* amorphous In-Ga-Zn-O (In:Ga:Zn = 2:3:1), In atom (bonded to 6 O; 3.51 Å from the defect) at an O vacancy holding two H (charge 0; as two H on metals; the missing O was bonded to 1 In, 2 Ga and 1 Zn; nearest metals Ga at 2.0 Å, Ga at 2.2 Å, In at 2.3 Å, Zn at 2.8 Å and Ga at 3.4 Å): HSE06 on r2SCAN geometries (remark: such values missed their lab check, which had only other elements; a learned potential made the glass) quadrupole coupling C_Q of ¹¹⁵In -282 MHz
* SiF3-N(CH3)SiH3 + F⁻ in water, first intermediate of Si-N bond cleavage (cluster model of SiCN), 3 further explicit waters, etchant at 1 mol/L, associative path; at this point: adduct: ωB97M-V/SMD//B3LYP-D4 Si-N Wiberg bond order (bond to the leaving group) 0.74, intrinsic atomic orbital charge on the central Si 1.99 e, intrinsic atomic orbital charge on the leaving N -1.03 e
* CuBe [Pm-3m, #221], stretched along [110], otherwise unconstrained: RPBE (remark: the same calculation in r2SCAN missed its lab check; in r2SCAN an instability sets in before the peak) ideal tensile strength (first peak of the true stress) 25.7 GPa
* alpha-Al2O3 [R-3c], N on O's site next to Zn on Al's site, charge +1, spin 1/2, about C1 symmetry, nucleus: Al with 6 O at 1.83 to 1.99 Å, 2.87 Å from the atom with the most spin: DD-PBE0 on HSE06 geometries (remark: this charge is never the stable one) quadrupole coupling eQVzz/h of ²⁷Al 5.25 MHz, net spin on the atom (in its Voronoi cell) 0.007 electrons
* otherwise bare (10-10) surface of β-Si3N4 with 3.0 H adatoms per nm², reaction 1/2 H2(g) → H(surface), lateral cell area of 1.32 nm²: RPBE//r2SCAN+rVV10 (remark: not checked against measurements; a rebuilt layer, which a real surface needn't reach) mean reaction energy (from zero up to this coverage) -1.48 eV, mean reaction energy (from 1.5 per nm² up to this coverage) -1.53 eV
* pristine CoSi2(111) slab with Si-Co-Si trilayer termination after O adsorption at 3.6 per nm², removal of one surface atom as SiO(g), lateral cell area of 1.10 nm²: RPBE//r2SCAN+rVV10 (remark: not checked against measurements; a rebuilt layer, which a real surface needn't reach; an upper bound) removal energy (at the easiest site found, with any ligands taken from the surface) 3.41 eV
* reaction of OH⁻ with SiF3-CH2Cl in water that breaks the Si-C bond (cluster model of an as-made or post-plasma low-k film), with 3 extra explicit water molecules and 1 M etchant, via an associative route: ωB97M-V/C-PCM//B3LYP-D4 (remark: this method missed its lab check; the change with temperature is unreliable) log10 of the Eyring rate per bond in s⁻¹ (80 °C, 1 mol/L of etchant) -5.0
* amorphous HfO2 with 6.7 F per nm², surface Hf atom (bonded to 6 O, and to Cl of the adsorbate; 3.9 Å below the adsorbate-free surface's top heavy atom) beside intact adsorbed TiCl4, coverage 0.84 per nm²: HSE06 ΔSCF on r2SCAN+rVV10 geometries (remark: its lab check passed, but had no case like this; one small patch, and a learned potential made the glass; the surface is metastable, as it has a lower form; a bond of the surface opens; less sure for a transition metal in a compound) core-level Hf 4f7/2 binding-energy shift (relative to the substrate's own line) 0.56 eV
* Nb4N3 [I4/mmm, #139], dissolved Zn, rich limits from the elemental reference phases or the onset of spontaneous vacancy formation, neglecting secondary compound phases: PBEsol on r2SCAN geometries (remark: not checked against measurements; this route is in doubt) equilibrium activation energy of diffusion as an interstitial, from its most stable site (Nb-rich) 4.87 eV, equilibrium activation energy of diffusion as an interstitial, from its most stable site (N-rich) 6.91 eV
* wurtzite aluminum nitride, Al(N) defect, M_tot = 2 μ_B at q = +2, M_tot = 3 μ_B at q = +1: DFT-r2SCAN (remark: such values missed their lab check) relaxation energy (charge +2, from the geometry of charge +1) 1.01 eV, Huang Rhys factor (charge +2, from the geometry of charge +1) 27, effective phonon energy (charge +2, along the +2/+1 configuration coordinate) 32 meV, relaxation energy (charge +1, from the geometry of charge +2) 1.28 eV, Huang Rhys factor (charge +1, from the geometry of charge +2) 39, effective phonon energy (charge +1, along the +2/+1 configuration coordinate) 29 meV
* ZnTe (zinc telluride) [F-43m, #216], Er(Zn) defect: r2SCAN+rVV10 with HSE06 band edges (remark: this method missed its lab check) lowest stable charge -1 e
* amorphous In-Ga-Zn-O (In:Ga:Zn = 2:1:2), Zn atom (bonded to 4 O; 2.62 Å from the defect) at an O vacancy with one H 2.3 Å away (charge -1; as H on metal; the missing O was bonded to 2 In and 1 Zn; the metals nearest to the vacant site are In at 1.6 Å, In at 1.8 Å, Zn at 2.3 Å, Zn at 2.8 Å and Zn at 3.3 Å): DFT-r2SCAN (remark: not checked against measurements; a learned potential made the glass; metals trap two of the electrons, and in HSE06 such forms are almost never as stable as charge +1; without the cell's charged background, about 0.2 eV higher per unit of positive charge; with the core hole its sign may differ) initial-state Zn 1s binding-energy shift (relative to its element's mean in the defect-free film) 0.23 eV, initial-state Zn 1s binding-energy shift (relative to the same atom without the defect) -0.03 eV
* a shorted capacitor of polar (Pca21) Hf0.5Zr0.5O2 (001) between Ta-ended TaN(111) electrodes, 8 cation planes thick, ordered alloy, rock-salt TaN strained to fit the film, abrupt single-domain model, polarization counted from cubic fluorite, with 1/2 F added for each outermost cation at its top interface: PBEsol with a finer k-mesh on r2SCAN+rVV10 geometries (remark: not checked against measurements; an electrode reconstructed) energy difference between the polarities (polarized up minus down) -0.07 J/m²
* a regular Si-O bond near the interface of HfO2 on Si(001), 0.4 Å into the Si from interface 1, the upper (001) face of Si against HfO2, total charge 0, reaction: Si-O + H2O → Si-OH + H-O: DFT-r2SCAN (remark: one path at one site in one model; the bonds that change differ from those named; not checked against measurements) energy of the initial state relative to the neutral site alone and H2O in the gas 0.00 eV, energy of the transition state relative to the neutral site alone and H2O in the gas 1.49 eV, energy of the final state relative to the neutral site alone and H2O in the gas 0.71 eV
* CH3N(CH3)CH2C(CH3)O adsorbed on the Al-terminated Ni2Al3(10-11) surface: RPBE//rev-vdW-DF2 (remark: the same calculation in rev-vdW-DF2 missed its lab check on binding energies) harmonic free energy of adsorption at 10 Pa (200 °C) -0.11 eV, harmonic free energy of adsorption at 10 Pa (300 °C) 0.22 eV, harmonic free energy of adsorption at 10 Pa (400 °C) 0.55 eV
* reaction Ru(C2H5)Cp(CO)2* → Ru(cyclo[CCHCHCHCH])(C2H5)(CO)2* + H* on Ru(10-15) precovered with 4.1 C2H5 per nm², simulation cell of 1.69 nm² in the surface plane: harmonic transition-state theory on rev-vdW-DF2 (remark: this method missed its lab check on clean surfaces' barriers; the barrier may be far too high, as the path may not begin at the reactant's lowest pose; any barrier to entering the layer is left out; may be too fast, as any rise to the separated fragments isn't counted) log10 of the reaction probability per collision from the gas (300 °C, if the layer doesn't block it) 0.0